RuO4 adsorbed on bare GaN(10-10), coverage 1.01 per nm², intact by r2SCAN+rVV10 (remark: the gap nearly closes, so it's sensitive to the cell and method; at best metastable, as a reacted form is lower in r2SCAN+rVV10) -> length of the shortest adsorbate-to-surface Ru-N bond 2.09 Å, length of the shortest adsorbate-to-surface O-Ga bond 1.90 Å, largest adsorption-induced change in Ru-O bond length 0.155 Å